Simulation summary

| Compound | Space group | Case | measured | Method | Calculated band gap [eV] |
|---|---|---|---|---|---|
| ordered Ba₀.₅Sr₀.₅Hf₀.₅Ti₀.₅O₃ | Pmm2 | -3% (001) biaxial strain | - | PBEsol | 2.76 |
| zinc-blende AlAs | F-43m | +0.8% biaxial strain in the (110) plane | unstrained AlAs (cubic, F-43m): band gap 2.16 eV (indirect) | PBE0@PBE | 2.67 |
| 2H-CuScO₂ | - | - | CuScO2 (phase not stated): optical gap 3.3 eV | HSE06 | 3.77 |
| B₆O | R3̄m | under uniaxial strain of -0.8% in the [11̄00] direction | - | HSE06@PBE | 2.84 |
| Zr3Ta2Si3 | P63/mcm | - | - | PBEsol | 0.00 |
| B2AlAsSb2 | P3m1 | - | - | HSE06 | 1.24 |
| wurtzite InN | P63mc | +0.5% biaxial strain in the (0001) plane | unstrained InN (P63mc): band gap 0.68 eV (300 K, direct) | PBE+D3 | 0.00 |
| CuV₂S₄ | Fd3̄m | under 6 GPa | CuV2S4 (spinel, Fd-3m) at ambient pressure: band gap 0 eV (a metal, no gap) | LDA | 0.00 |
| ordered Cd₀.₅Zn₀.₅O | R3m | - | - | r2SCAN | 0.35 |
| K3Cu3As2 | R-3m | +3% biaxial strain in the (0001) plane | - | GLLB-SC | 2.91 |
| TaNb2CN2 | P-6m2 | - | - | rSCAN | 0.00 |
| HfVN₂ | P6̄m2 | - | - | HSE06 | 0.00 |
| ordered In₀.₅Ga₀.₅S | - | 2D form | - | HSE06@PBE | 2.96 |
| AlN | - | sheet, +1.6% biaxial strain in its plane | - | rev-vdW-DF2 | 2.62 |
| K₂Sn₂Se₅ | C2/c | - | - | HSE06@PBE | 1.57 |
| ordered Ge₀.₅Si₂.₅N₄ | I4̄ | +0.8% (001) biaxial strain | - | PBEsol | 3.52 |